A defect pair of a boron-on-magnesium substitution and a scandium-on-magnesium substitution in MgO (space group Fm-3m) (charge +2, Cs symmetry, local vibrational mode: the 2nd highest of 4) was studied in HSE06 at r²SCAN's lattice (remark: its lab check passed, but had no case like this), where its harmonic vibrational frequency equals 1179 1/cm. The metal atom (of those within 4 Å) whose 1s level changes most at interstitial H (charge +1) in amorphous In2O3 was studied in r²SCAN ΔSCF (remark: not checked against measurements; a learned potential made the glass; without the cell's charged background, about 0.2 eV higher per unit of positive charge; some sites aren't minima in HSE06; some sites include a lasting rearrangement of the glass), where its average In 3d chemical shift at 29 indium sites from the mean indium binding energy in the defect-free film equals 0.27 eV, its minimum In 3d core-level binding-energy shift over 29 In sites (relative to the In mean in the defect-free film) equals -0.13 eV, its XPS binding-energy shift of In 3d from the indium average in the defect-free film (highest value among 29 sites where the probed atom is In) equals 0.86 eV, its mean In 3d binding energy of the 13 sites bound to 5 O minus that of all In atoms in the defect-free film equals 0.29 eV and its mean In 3d binding energy of the 14 sites bound to 6 O minus that of all In atoms in the defect-free film equals 0.20 eV. B in-diffusion at Al-terminated Al₃Ti(110) (from the most stable adsorbed state of B to its most stable absorbed state at depth ≤ 2.15 Å, at 1.4 atoms/nm²) was studied in rev-vdW-DF2 (remark: not checked against measurements; the highest saddle may be that of a move along the surface), where its shift in activation energy due to zero-point vibrations equals -0.02 eV. V_O in low-density a-InGaZnO₄ (4.75 g/cm³) (168-atom model no. 8, EF = E_CBM, chemical potential from ½O₂) was studied in r2SCAN (remark: a learned potential made the glass; not checked against measurements; corrected for the glass's own relaxation), where its min. E_f over sites (charge state +2) equals 2.64 eV. A freestanding nanowire (growth direction [110], diameter 1.27 nm) of Co (space group Fm-3m) (30 atoms in one repeat length) was studied in r²SCAN on rescaled PBEsol geometries, where its largest local magnetic moment on any atom equals 1.98 Bohr magnetons, its lowest site magnetic moment (largest moment taken as positive) equals 1.82 Bohr magnetons and its summed site magnetic moments Σm_i per 30-atom cell equals 56.64 Bohr magnetons. The band of the antisymmetric Ru-C stretch of C bonded to O and Ru (one mode per cell) at the reacting site after the step O-Ru(C5H5)(CO)2* + H2O → O-Ru(OH)(CO)2* + CpH (earlier: RuCpEt(CO)2 binds at O-H and loses Et as C2H6) on (101) surface of α-cristobalite SiO₂ with 4.9 Q³ silanols/nm² (1.6 nm² per periodic cell) was studied in PBEsol (remark: not checked against measurements; the product may have lower forms; less sure, as it couples to atoms that were held), where its infrared intensity per cell for polarization perpendicular to the surface equals 0.0 km/mol. the gas-phase ion-pair formation e⁻ + PGMEA → CH3CHOC(O)CH3⁺ + CH2OMe⁻ (rearranged) + e⁻ (parent molecule: 1-methoxy-2-propyl acetate) was studied in CCSD(T)//ωB97X-D3(BJ) (remark: not checked against measurements), where its thermochemical onset at 0 K equals 8.46 eV. Within ωB97M-V/SMD//B3LYP-D4, the aqueous cleavage of the Si-O bond of Si(OH)3-OB(OH)3⁻ (a cluster model of borosilicate glass) by HF with HCl (microsolvated by 3 additional H2O, c(preassociated etchant) = 1 mol/L, associative path) (remark: this method missed its lab check; the change with temperature is unreliable) is found to have an activation free energy at 80 °C (largest rise from the reactants or any earlier minimum) of 41.2 kJ mol⁻¹ and a common logarithm of the transition-state theory (TST) rate per bond per second with 1 molar pre-associated etchant at 80 °C of 6.8. the second intermediate in the aqueous cleavage of the Si-As bond of SiF3-AsH2 (a cluster model of arsenic-doped silicon) by HF (3 further explicit waters, etchant at 1 mol/L, associative path; at this point: adduct) was studied in B3LYP-D4/C-PCM, where its Si–As distance to the leaving group equals 2.450 Å, its length of the new Si-O bond equals 2.030 Å and its new bond–leaving group bond angle equals 90 °. the aqueous conversion of [Ru(C3H3O4)(H2O)4]⁺ (octahedral, singlet, ligand bound by 2 carboxyl O, protonated at carboxyl O) to [Ru(C3H3O4)(H2O)5]⁺ (octahedral, singlet, ligand bound by 1 carboxyl O, protonated at carboxyl O) (balanced by liquid water; ligand, in any protonation state: malonate) was studied in ωB97M-V/SMD//B3LYP-D4 with 12 explicit outer waters and a learned potential's vibrations (remark: not checked against measurements; unsure by about 10 kJ/mol), where its Gibbs energy change under standard-state conditions at 25 °C equals 13.0 kJ mol⁻¹. Within r2SCAN, β-Ga2O3 (C2/m) with Ta on 2.5% of the Ga sites (9.5×10²⁰ cm⁻³) (periodic array of neutral dopants, site beside 6 O, at the undoped r2SCAN lattice, site symmetry m, no spin-orbit coupling) (remark: not checked against measurements) is found to have a first moment of the lowest majority-spin Ta d conduction-band level above the VBM of 3.37 eV, a bottom of the lowest Ta d level in the majority-spin channel of the conduction band, relative to the valence band maximum of 3.36 eV, a top of the lowest majority-spin Ta d level in the conduction band above the valence band edge of 3.43 eV, an occupied fraction of the lowest Ta d-derived majority-spin level inside the conduction band of 100 % and a share on Ta of the lowest majority-spin Ta d level in the conduction band of 74 %. The ligand transfer F* + TiCl4 → Cl* + TiFCl3, which hands Cl to a top Mg atom (originally bonded to 5 F) on MgF₂ (110) (1.58 nm² slab cell) was studied in RPBE//r²SCAN+rVV10 (remark: not checked against measurements), where its binding energy of the reactant on the surface before reaction (negative if bound) equals 0.17 eV.